clean W(110) surface after uptake of 14.2 Cl atoms/nm², surface unit cell of 0.85 nm² / r2SCAN+rVV10 (remark: a rebuilt layer, which a real surface needn't reach) / Bader charge state (average net charge) of newly added Cl attached to 3 W -0.58 e / mean length of the Cl-W bonds formed by added Cl with W coordination number 3 2.529 Å
a-In–Ga–Zn–O with cation ratio In:Ga:Zn = 2:1:1, O atom (bonded to 1 In, 1 Ga and 1 Zn; 3.95 Å from the defect) at interstitial H (charge -1; as H on metal; nearest metals Zn at 1.6 Å, Ga at 1.8 Å, In at 3.0 Å, In at 3.2 Å and Zn at 3.3 Å) / LAK on r2SCAN geometries (remark: such values missed their lab check; a learned potential made the glass; usually not the lowest form at this charge; the sign means little, as η is near 1) / ¹⁷O NMR quadrupolar coupling parameter C_Q -4.67 MHz
amorphous Si3N4 with 4.3 NH2 and 4.3 NH per nm², reaction [C2H3O2]* + MoOF4 → F* + [C2H3O2]MoOF3 at a full inhibitor layer of acetic acid (bound by AcOH + NH2* → C2H3O2* + NH3; 4.3 per nm²), 1.16 nm² cell / r2SCAN+rVV10 (remark: not checked against measurements; a higher saddle may lie on the way; an unconfirmed saddle; its edge-sharing tetrahedra may be unusually reactive; one patch of a glass that a learned potential made; the slab has a lower form) / TS energy relative to separated reactants 0.61 eV / E_TS − E_IS, with the adsorbed state as initial state (IS) 1.89 eV
pair of neutral Ta and Bi atoms in vacuum, vs. E_cm, classical scattering on the repulsive part of V(r), lowest state found / scalar-relativistic PBE0 (remark: not checked against measurements) / σ_MT(E = 100 eV) 6.08 Å² / σ_MT(E = 300 eV) 3.95 Å² / σ_MT(E = 1000 eV) 2.30 Å² / σ_MT(E = 3000 eV) 1.34 Å²
bare cubic TaN(100), distorted, C atom (in C5H7O; bonded to O and 2 C) of reacted acetylacetone (enol) (split into C5H7O (on Ta) and OH (on Ta)), coverage 0.65 per nm² / PBEsol ΔSCF on r2SCAN+rVV10 geometries (remark: not checked against measurements; the thin slab distorts; the surface is metastable, as it has a lower form; the slab is probably too thin, so it may be 0.4 eV off; other products may be lower) / core-level C 1s binding-energy shift (relative to C bonded to O and 2 C in gaseous Hacac, 1.25, 1.43 and 1.50 Å from its heavy neighbours, after adding the adsorbate-free surface's work function) -4.12 eV
amorphous SiO2 with 4.1 OH per nm², reaction O-H* + HfCl4 → O-HfCl3* + HCl at a full inhibitor layer of methanesulfonic acid (bound by MeSO3H + OH* → CH3SO3* + H2O; 3.4 per nm²), less one molecule per cell,, 1.45 nm² cell, gas at 10 Pa / transition-state theory on optB88-vdW//r2SCAN+rVV10 (remark: not checked against measurements; one patch of a glass that a learned potential made; the slab has a lower form; with estimated vibrations) / activation energy of the reaction from the adsorbed state, from the local Arrhenius slope at 250 °C 0.75 eV / log k (base 10, k in s⁻¹) for the surface reaction from the adsorbed state at 250 °C 5.9 / lg(k_rev/s⁻¹), T = 250 °C 11.2 / lg of the reactive collision probability at the surface at 250 °C -0.9
first transition state in the aqueous cleavage of the Ge-Ge bond of GeH(GeH3)(OH)-GeH3 (a cluster model of germanium) by F⁻, 3 further explicit waters, etchant at 1 mol/L, direct path with no adduct; at this point: Ge-F forms and Ge-Ge breaks / ωB97M-V/SMD//B3LYP-D4 / Ge-Ge Wiberg bond order (bond to the leaving group) 0.20 / intrinsic atomic orbital (IAO) charge on the Ge center 1.02 e / IAO charge q(Ge) of the leaving atom -0.38 e / bond order (Wiberg) of the nascent Ge–F bond 0.51
H-terminated Si(110) (one H per top Si atom) with 4.8 H per nm² additionally adsorbed, removal of one surface atom as SiH3(g), surface unit cell of 1.25 nm² / r2SCAN+rVV10 (remark: not checked against measurements; a rebuilt layer, which a real surface needn't reach; an upper bound) / removal energy at the easiest site found, with any ligands taken from the surface 2.75 eV
dissociative electron ionisation of isolated La(SH)2 (products: La(SH), SH⁺, 2 e⁻) / B2GP-PLYP-D3(BJ)//ωB97X-D3(BJ) (remark: not checked against measurements) / thermodynamic threshold (T = 0 K) 14.14 eV
bare Cu(111), reaction HfCp(NMe2)3 → Hf(C5H5)(NMe2)2* + NMe2* (HfCp(NMe2)3 = (cyclopentadienyl)tris(dimethylamido)hafnium) at a full inhibitor layer of 1,3-dimethylimidazol-2-ylidene (bound by IMe → C5H7N2* + ½ H2; 3.4 per nm²), less one molecule per cell,, 1.48 nm² cell / optB88-vdW//r2SCAN+rVV10 (remark: not checked against measurements; the inhibitors move aside, over an unknown barrier) / TS energy relative to separated reactants 1.85 eV / E_TS − E_IS, with the adsorbed state as initial state (IS) 2.97 eV / TS energy on the inhibited surface relative to that on the uninhibited surface, each at its best site 2.25 eV / adsorbed-product state energy with respect to the isolated reactants 1.35 eV
the reaction Mo(C6H6)(CO)* → Mo(CO)* + C6H6* on Mo(110) precovered with 8.0 O per nm², 1.12 nm² cell / optB88-vdW//rev-vdW-DF2 (remark: this method puts whole depositions too far uphill; the layer rearranges into a higher form than its reference, and a lower one may exist) / energy change of the surface reaction, each species adsorbed on its own 0.70 eV
sodium aluminum germanide (NaAlGe) (space group P4/nmm), r²SCAN geometry / PBEsol + Boltzmann transport with a constant mean free path (remark: the same calculation in r2SCAN missed its lab check; so anisotropic that a polycrystal's value can lie far from the mean) / weak-field ordinary Hall coefficient at 295 K with the magnetic field along the a axis 106 ×10⁻¹⁰ m³/C / normal Hall coefficient at 295 K in a weak magnetic field parallel to c (negative for n-type conduction) 6.12 ×10⁻¹⁰ m³/C / low-field ordinary Hall constant at 295 K, averaged over field directions (positive if hole-like) 73.0 ×10⁻¹⁰ m³/C
intermetallic Os3Sn7 (space group Im-3m) / r2SCAN / lattice constant a 9.429 Å
the gas-phase reaction CH3CH2I → C2H5 + I / RPBE//PBE0-D3(BJ) / enthalpy of reaction at 298 K 203.1 kJ mol⁻¹
gaseous Co(OMe)2, name: dimethoxocobalt / CCSD(T)//ωB97X-D3(BJ) (remark: not checked against measurements) / IE_ad 8.53 eV
monoclinic HfO2 (space group P21/c), C_{i} defect, M_tot = 0 μ_B at q = 0, M_tot = 1 μ_B at q = -1, metastable state at q = -1 / r2SCAN + one-dimensional multiphonon theory with HSE06 coupling (remark: a lower electronic state was found; one charge is never the lowest (negative U); from an extrapolated curve; such values missed their lab check badly, and real capture can be far faster) / direct non-radiative multiphonon capture cross-section for electrons at room temperature, defect initially in charge state 0 4.5e-17 cm²
Re lattice-matched in-plane to an Pt(110) substrate, 1-monolayer film / r2SCAN+rVV10 (remark: the program warned about an electronic state; the slab's magnetism may be an artefact) / WF 4.53 eV / shortest adlayer–Pt(substrate) interatomic distance, first adlayer 2.56 Å / mean Bader charge per first-layer atom 0.54 e / absolute Hirshfeld spin moment per atom of the top layer 0.64 μB / surface-layer d-band centre with respect to the Fermi level -1.17 eV
gaseous PF2Cl, name: chlorodifluorophosphine / r2SCAN-D4//ωB97X-D3(BJ) (remark: this method's mean absolute error is over its lab check's limit) / ionisation energy (vertical) 11.06 eV
splitting of chemisorbed CH3NH into adsorbed CH3N and a hydrogen adatom on Si-terminated WSi2(112) with the tetragonal structure / harmonic transition-state theory on rev-vdW-DF2 (remark: this method missed its lab check on barriers; the surface itself rearranges) / log10 k_fwd (s⁻¹) at 200 °C -3.3 / log10 k_fwd (s⁻¹) at 300 °C -0.6 / log10 k_fwd (s⁻¹) at 400 °C 1.2 / log10 k_b (s⁻¹ per site, unit coverages) at 300 °C -1.2
gaseous InH3(OH2)⁻, doublet, in loosely held pieces, anion of: aquatrihydridoindium / ωB97X-D3(BJ) / Hirshfeld charge of the indium atom -0.21 e / Hirshfeld spin population on the In atom 0.83
substitutional Ag on the Ti site in amorphous Ti42Si8N50, mean of the per-site values / RPBE on r2SCAN geometries (remark: not checked against measurements; a learned potential made the glass) / site-substitution energy against elemental bulk Ag and Ti 3.53 eV
a-InGaZnO4 obtained at a quenching rate of 3 K ps⁻¹, Zn atom (neighbours O at 1.91, 1.93, 2.00 and 2.16 Å; H at 1.67 Å; nearest metal Zn at 2.81 Å; 1.67 Å from the defect) at interstitial H (charge 0; as H on metal; nearest metals Zn at 1.7 Å, Zn at 1.7 Å, Ga at 2.8 Å, In at 3.1 Å and In at 3.2 Å) / HSE06 on r2SCAN geometries (remark: a learned potential made the glass; the structure isn't a minimum in HSE06; this form is never the stable one in HSE06) / s-projected atomic spin population (PAW sphere) -0.015 electrons / atomic p spin population (PAW sphere) 0.002 electrons / d component of the site-projected spin magnetisation (PAW sphere) 0.083 electrons
Ni2AuSn4 (space group R-3m), r2SCAN structure / LAK + Boltzmann transport with a constant mean free path (remark: not checked against measurements) / relative resistivity change in a transverse magnetic field (orbital effect, averaged over three axes, B times mean free path of 100 T nm) 1.3 % / relative resistivity change in a transverse magnetic field (orbital effect, averaged over three axes, B times mean free path of 1000 T nm) 45 % / orbital magnetoresistance with field parallel to current (average of three axes, B times mean free path = 100 T nm) 0.80 % / orbital magnetoresistance with field parallel to current (average of three axes, B times mean free path = 1000 T nm) 25 %
Mo5Ge3C (space group P63/mcm), r²SCAN geometry / PBEsol / product of bulk resistivity and electron mean free path for current along a, with constant mean free path 21.7 ×10⁻¹⁶ Ω m² / ρλ along the c axis at constant λ 9.36 ×10⁻¹⁶ Ω m² / constant-mean-free-path ρλ (harmonic mean over the three principal axes) 15.1 ×10⁻¹⁶ Ω m²